DFT results

Q: What does HISS+SOC give for CuZrSiP (No. 129)?
A: The calculated band gap Eg is 0.00 eV.